DFT results

rhombohedral TiSiC2 (R3m), neutral C_i center, 28-atom supercell | GGA-PBEsol | largest shift of a host atom: 0.374 Å
cubic Na3OCl (Pm-3m), neutral Li_i center, 40-atom supercell | r²SCAN | largest shift of a host atom: 0.477 Å
monoclinic NaLiTaNbO6 (C2), neutral Cu_i center, 30-atom supercell | GGA-PBE | largest shift of a host atom: 0.141 Å
hexagonal WN (P63mc), neutral C_i center, 36-atom supercell | GGA-PBEsol | largest shift of a host atom: 1.459 Å
HfWO5 (Pmc21), neutral Xe interstitial, 28-atom cell | GGA-PBEsol | largest shift of a host atom: 0.532 Å
orthorhombic MoP (Amm2), neutral P_i center, 32-atom simulation cell, +2% equibiaxial strain parallel to (10-10) | GGA-PBE | largest shift of a host atom: 0.346 Å
1T-TiSe2, neutral Li_i center, 27-atom supercell | PBE+D3(BJ) | largest shift of a host atom: 0.067 Å
tetragonal Bi2O2Se (I4/mmm), neutral O_i center, 25-atom supercell | GGA-PBEsol | largest shift of a host atom: 0.621 Å
rhombohedral GaBP2 (R3m), neutral Cu_i center, 28-atom supercell under +1.6% (0001) biaxial strain ({111} of the parent cubic lattice) | GGA-PBE | largest shift of a host atom: 0.509 Å
alpha-Ga2O3, neutral O_i center, 40-atom supercell | GGA-PBE | largest shift of a host atom: 0.738 Å
alpha-BeBr2, neutral Be_i center, 30-atom supercell | r²SCAN+D3(BJ) | largest shift of a host atom: 1.487 Å
NbSF2 (P4/mmm), neutral S interstitial, 32-atom cell | GGA-PBE | largest shift of a host atom: 0.690 Å
βII-Li3VO4, neutral Cu_i center, 32-atom supercell | GGA-PBEsol | largest shift of a host atom: 1.806 Å
β-cristobalite SiO2 (I-42d), neutral Cu_i center, 24-atom simulation cell, +1% equibiaxial strain parallel to (001) | GGA-PBE | largest shift of a host atom: 0.044 Å
hexagonal NbWTe4 (P-6m2), neutral Nb_i center, 24-atom supercell | rev-vdW-DF2 | largest shift of a host atom: 1.115 Å
monoclinic NiSbTe4 (P2/m), neutral H_i center, 24-atom supercell | GGA-PBE | largest shift of a host atom: 0.658 Å
rhombohedral CoSi2 (R-3m), neutral Si_i center, 24-atom simulation cell, -2.25% equibiaxial strain parallel to (111) | GGA-PBEsol | largest shift of a host atom: 1.964 Å
tetragonal CdZn3O4 (P-4m2), neutral Cd_i center, 32-atom supercell | GGA-PBE | largest shift of a host atom: 2.290 Å
monoclinic LaYNb2O8 (C2), neutral V_O center (site 4 of 4), 24-atom supercell | GGA-PBEsol | largest shift of a host atom: 0.308 Å
trigonal W2SSe3 (P3m1), neutral H_i center, 24-atom supercell | PBE+D3(BJ) | largest shift of a host atom: 0.085 Å
NaAuF4 (I4/mcm), neutral F interstitial, 24-atom cell | r²SCAN | largest shift of a host atom: 0.218 Å
MoSeTe (P-3m1), neutral F interstitial, 24-atom cell | rev-vdW-DF2 | largest shift of a host atom: 0.186 Å
monoclinic SrZrNi4P4 (C2/m), neutral O_i center, 30-atom supercell | GGA-PBEsol | largest shift of a host atom: 0.618 Å
cubic Al4Sb3P (P-43m), neutral Sb_i center, 32-atom supercell | GGA-PBEsol | largest shift of a host atom: 1.162 Å